Simulation summary

At the rev-vdW-DF2 level, the reaction cod* + O* → cyclo[CCH2CH2CHCHCH2CH2CH]* + OH* on Ir(111) (cod: 1,5-cyclooctadiene) shows a C-H separation at the saddle point for the dissociating bond of 1.33 Å, a transition-state H–O distance for the bond being formed of 1.28 Å, a transition-state imaginary-mode wavenumber with immobile slab atoms, sign dropped of 1379 cm⁻¹, a Bader charge on the adsorbate in the transition state (net) of -0.66 e and a zero-point energy correction to the forward activation energy of -0.16 eV.
According to rev-vdW-DF2, CH2CHCHCH2O* + O* -> CH2CHCHCHO* + OH* on Rh (211) has a C-H separation at the saddle point for the dissociating bond of 1.38 Å, a transition-state H–O distance for the bond being formed of 1.22 Å, a transition-state imaginary-mode wavenumber with immobile slab atoms, sign dropped of 1411 cm⁻¹, a Bader charge on the adsorbate in the transition state (net) of -0.99 e and a zero-point energy correction to the forward activation energy of -0.19 eV.
According to rev-vdW-DF2, the surface reaction cyclo[CCHCHCHCH](ads) → cyclo[CCCHCHCH](ads) + H(ads) on Mo(111) has a C-H separation at the saddle point for the dissociating bond of 1.45 Å, a transition-state imaginary-mode wavenumber with immobile slab atoms, sign dropped of 799 cm⁻¹, a Bader charge on the adsorbate in the transition state (net) of -1.60 e and a zero-point energy correction to the forward activation energy of -0.19 eV.
According to rev-vdW-DF2, the reaction CH2C(CH)CH2* → CH2C(C)CH2* + H* on Ru(0001) has a C-H separation at the saddle point for the dissociating bond of 1.59 Å, a transition-state imaginary-mode wavenumber with immobile slab atoms, sign dropped of 806 cm⁻¹, a Bader charge on the adsorbate in the transition state (net) of -0.70 e and a zero-point energy correction to the forward activation energy of -0.11 eV.
At the rev-vdW-DF2 level, the reaction CH3OH* → CH2OH* + H* on Mo/N-terminated β-Mo2N(001) shows a C-H separation at the saddle point for the dissociating bond of 1.45 Å, a transition-state imaginary-mode wavenumber with immobile slab atoms, sign dropped of 1008 cm⁻¹, a Bader charge on the adsorbate in the transition state (net) of -0.35 e and a zero-point energy correction to the forward activation energy of -0.16 eV.
At the rev-vdW-DF2 level, the reaction Co(acac)3* → Co(CH3C(O)CHC(CH2)O)(acac)2* + H* on Al/Co-terminated CoAl(110) (acac: acetylacetonate) shows a C-H separation at the saddle point for the dissociating bond of 1.35 Å, a transition-state imaginary-mode wavenumber with immobile slab atoms, sign dropped of 471 cm⁻¹, a Bader charge on the adsorbate in the transition state (net) of -2.05 e and a zero-point energy correction to the forward activation energy of -0.12 eV.
According to rev-vdW-DF2, the surface reaction cyclo[CCHCH(O)CHCHCH](ads) → cyclo[CCH(O)CHCCHCH](ads) + H(ads) on W(110) has a C-H separation at the saddle point for the dissociating bond of 1.68 Å, a transition-state imaginary-mode wavenumber with immobile slab atoms, sign dropped of 992 cm⁻¹, a Bader charge on the adsorbate in the transition state (net) of -2.36 e and a zero-point energy correction to the forward activation energy of -0.19 eV.
At the rev-vdW-DF2 level, dissociation of adsorbed HCHO into adsorbed HCO and an adsorbed H atom on Si-terminated IrSi(011) (axes b < a < c) shows a C-H separation at the saddle point for the dissociating bond of 1.72 Å, a transition-state imaginary-mode wavenumber with immobile slab atoms, sign dropped of 490 cm⁻¹, a Bader charge on the adsorbate in the transition state (net) of -0.77 e and a zero-point energy correction to the forward activation energy of -0.14 eV.